Computed values

formula	symmetry	functional	PBEsol mean coefficient of linear thermal expansion (CLTE) between 300 and 1000 K [×10⁻⁶ K⁻¹]	orientationally averaged linear TEC α at room temperature (GGA-PBEsol) [×10⁻⁶ K⁻¹]	average Grüneisen parameter at room temperature (PBEsol)	isochoric thermal pressure coefficient at room temperature calculated with the PBEsol functional [MPa/K]
Ge1 Pd1 Y1	Imm2, no. 44	PBEsol, quasi-harmonic to first order	12.1	11.7	1.87	3.96
Bi1 Br1 Li2 Se2	R3m, no. 160	PBEsol, quasi-harmonic to first order	19.1	17.7	1.01	1.53
Dy1 Tl1	Pm-3m, no. 221	PBEsol, quasi-harmonic to first order	17.5	17.0	1.99	3.20
B1 lanthanum arsenide	-	PBEsol, quasi-harmonic to first order	9.7	9.5	1.42	2.01
B1 Sn3 Zr5	P63/mcm, no. 193	PBEsol, quasi-harmonic to first order	8.2	7.8	1.44	2.80
TbNiAl	P-62m	PBEsol, quasi-harmonic to first order	13.1	12.3	1.61	3.62
Ca1 Cu4 P2	P42/mnm, no. 136	PBEsol, quasi-harmonic to first order	16.4	15.5	1.99	5.52
La1 Ni5 P3	Cmcm, no. 63	PBEsol, quasi-harmonic to first order	11.4	10.5	1.93	5.52